DFT results

Task: estimate the LAK on r2SCAN geometries result for a Zn atom (bonded to 4 O; 3.48 Å from the defect) at an O vacancy holding two H (charge 0; as two H on metals; the missing O was bonded to 2 In, 1 Ga and 1 Zn; nearest metals In at 2.1 Å, Zn at 2.2 Å, Ga at 2.3 Å, In at 2.6 Å and Zn at 3.0 Å) in amorphous InGaZnO4 (remark: such values missed their lab check; a learned potential made the glass).
Answer: electric quadrupole interaction constant C_Q(⁶⁷Zn) -16.8 MHz